Crystal & Symmetry & Method & Specific surface energy [J/m²] \\
\hline
(0001)-oriented Ca$_2$Rh$_{12}$Sb$_7$ surface & P$\bar{6}$ & r²SCAN & 1.36 \\